First-principles data

When interstitial F at the Σ3 (111)[1-10] symmetric tilt grain boundary in CsCl-type NiAl (most stable interstitial site, one solute atom per 0.57 nm²) is calculated with r2SCAN meta-GGA (remark: not checked against measurements), the segregation energy, E_seg, with the solute at an interstitial site in bulk NiAl as reference (negative for attraction) is -1.43 eV. When interstitial O at the metastable form of the coincidence interface of NiAl(110) with N-terminated wurtzite AlN(000-1) (one solute per 0.93 nm² of interface, lattice-matched at 8:11 surface cells with a 12.4° twist, mismatch strain of 3.7% and -2.7% taken up by AlN) is calculated with RPBE (remark: not checked against measurements; an idealized interface, with no sites tried inside the AlN; the clean interface may be only metastable), the ground-state-site segregation energy from an interstitial site in bulk NiAl (negative if energetically favourable) is -2.44 eV. When interstitial N at the coincidence interface of NiAl(110) with Si-terminated 3C-SiC(111) (one solute atom per 1.16 nm², matched at 10:14 surface cells, rotated by 10.9°, SiC strained by 1.4% and -0.6%) is calculated with r2SCAN meta-GGA (remark: not checked against measurements; an idealized interface, with no sites tried inside the SiC), the ground-state-site segregation energy from an interstitial site in bulk NiAl (negative if energetically favourable) is -2.93 eV.